{"compound": "2H-MoSe2 (P63/mmc) with S on 6.25% of the Se sites (2.0×10²¹ cm⁻³)", "system": "bulk layered crystal, periodic array of neutral dopants, at the undoped r2SCAN+rVV10 lattice, no spin-orbit coupling", "method": "TASK on r²SCAN+rVV10 geometries", "remark": "not checked against measurements", "root-mean-square matrix element for electron scattering by dopants, multiplied by the cell volume, at wavevector transfer 1.10 Å⁻¹ and 0.03 eV from the band edge [eV Å³]": 5}
{"compound": "rutile GeO2 (P42/mnm) with F on 2.08% of the O sites (1.5×10²¹ cm⁻³)", "system": "periodic array of neutral dopants, at the undoped r2SCAN lattice, no spin-orbit coupling", "method": "r2SCAN", "remark": "not checked against measurements", "root-mean-square matrix element for electron scattering by dopants, multiplied by the cell volume, at wavevector transfer 0.73 Å⁻¹ and 1.54 eV from the band edge [eV Å³]": 25}
{"compound": "cubic BN (F-43m) containing 1.3×10²¹ cm⁻³ substitutional Se on N sites (1.56% site fraction)", "system": "neutral dopants arranged periodically, fixed undoped r2SCAN cell, without spin-orbit interaction", "method": "TASK on r²SCAN geometries", "remark": "not checked against measurements", "root-mean-square matrix element for electron scattering by dopants, multiplied by the cell volume, at wavevector transfer 1.74 Å⁻¹ and 0.00 eV from the band edge [eV Å³]": 58}
{"compound": "cubic SrTiO3 (Pm-3m) containing 1.0×10²¹ cm⁻³ substitutional Sn on Ti sites (6.25% site fraction)", "system": "neutral dopants arranged periodically, fixed undoped r2SCAN cell, without spin-orbit interaction", "method": "r2SCAN", "remark": "not checked against measurements; forms that distort the whole host were lower", "root-mean-square matrix element for electron scattering by dopants, multiplied by the cell volume, at wavevector transfer 0.80 Å⁻¹ and 0.09 eV from the band edge [eV Å³]": 120}
{"compound": "BAs (F-43m) with Se on 3.12% of the As sites (1.1×10²¹ cm⁻³)", "system": "periodic array of neutral dopants, at the undoped r2SCAN lattice, no spin-orbit coupling", "method": "HSE06 on r²SCAN geometries", "remark": "not checked against measurements", "root-mean-square matrix element for electron scattering by dopants, multiplied by the cell volume, at wavevector transfer 0.66 Å⁻¹ and 0.01 eV from the band edge [eV Å³]": 6}
{"compound": "Sb-substituted cubic SrTiO3 (Pm-3m) ([Sb] = 6.2×10²⁰ cm⁻³, 3.7% of Ti sites)", "system": "neutral dopants arranged periodically, fixed undoped r2SCAN cell, without spin-orbit interaction", "method": "TASK on r²SCAN geometries", "remark": "not checked against measurements; forms that distort the whole host were lower", "root-mean-square matrix element for electron scattering by dopants, multiplied by the cell volume, at wavevector transfer 0.54 Å⁻¹ and 0.04 eV from the band edge [eV Å³]": 36}
{"compound": "wurtzite CdS (P6₃mc) in which 1.39% of the S sites hold Cl, a dopant density of 2.8×10²⁰ cm⁻³", "system": "periodic dopant array, charge state q = 0, cell fixed to the undoped r2SCAN+rVV10 lattice, no SOC", "method": "LAK on r²SCAN geometries", "remark": "not checked against measurements", "root-mean-square matrix element for electron scattering by dopants, multiplied by the cell volume, at wavevector transfer 0.31 Å⁻¹ and 0.46 eV from the band edge [eV Å³]": 170}
{"compound": "InGaZnO4:B (R3m, 11.1% substitution on the Zn site, [B] = 1.4×10²¹ cm⁻³)", "system": "Ga/Zn layer-ordered crystal, periodic neutral dopants on C_s sites, pristine r2SCAN cell, no SOC", "method": "LAK on r²SCAN geometries", "remark": "not checked against measurements; another form is close in energy, and other methods may prefer it", "root-mean-square matrix element for electron scattering by dopants, multiplied by the cell volume, at wavevector transfer 0.73 Å⁻¹ and 1.51 eV from the band edge [eV Å³]": 13}
{"compound": "cubic BN (F-43m) containing 2.7×10²¹ cm⁻³ substitutional S on N sites (3.12% site fraction)", "system": "neutral dopants arranged periodically, fixed undoped r2SCAN cell, without spin-orbit interaction", "method": "r2SCAN", "remark": "not checked against measurements", "root-mean-square matrix element for electron scattering by dopants, multiplied by the cell volume, at wavevector transfer 1.74 Å⁻¹ and 0.00 eV from the band edge [eV Å³]": 10}
{"compound": "2H-MoS2:Se (P63/mmc, [Se] = 7.7×10²⁰ cm⁻³, 2.08% of S sites)", "system": "layered bulk, neutral dopants in a periodic supercell, undoped r2SCAN+rVV10 lattice parameters, without SOC", "method": "r²SCAN on r²SCAN+rVV10 geometries", "remark": "not checked against measurements", "root-mean-square matrix element for electron scattering by dopants, multiplied by the cell volume, at wavevector transfer 1.32 Å⁻¹ and 0.00 eV from the band edge [eV Å³]": 19}
{"compound": "3C-SiC (space group F-43m) with 1.56% of the C atoms replaced by Se (7.6×10²⁰ cm⁻³)", "system": "neutral dopants arranged periodically, fixed undoped r2SCAN cell, without spin-orbit interaction", "method": "HSE06 on r²SCAN geometries", "remark": "not checked against measurements", "root-mean-square matrix element for electron scattering by dopants, multiplied by the cell volume, at wavevector transfer 1.44 Å⁻¹ and 0.00 eV from the band edge [eV Å³]": 200}
{"compound": "MgZnO2 in space group Pmc2₁ doped to 1.3×10²¹ cm⁻³ with Cl on the O sublattice (3.12% of sites)", "system": "ordered alloy, periodic array of neutral dopants, site beside 2 Mg and 2 Zn, at the undoped r2SCAN lattice, site symmetry m, no spin-orbit coupling", "method": "HSE06 on r²SCAN geometries", "remark": "not checked against measurements; another form is close in energy, and other methods may prefer it", "root-mean-square matrix element for electron scattering by dopants, multiplied by the cell volume, at wavevector transfer 0.74 Å⁻¹ and 1.26 eV from the band edge [eV Å³]": 14}